DFT results

compound; symmetry; functional; result
BaCaMgBr6; P-31c; r²SCAN+rVV10 shifted to the HSE06 gap; "ordinary refractive index at 589 nm 1.80; real part of the refractive index for E ∥ c at 589 nm 1.79"
Sr2YCu2AlO7; Ima2; r²SCAN+U; "V_zz(Cu) -10.3 ×10²¹ V/m²; η_Q(Cu) 0.06; Cu quadrupolar coupling constant C_Q (absolute value) 54.6 MHz; highest nuclear quadrupole resonance frequency of copper 27.3 MHz; V_zz(Al) -3.02 ×10²¹ V/m²; η_Q(Al) 0.18"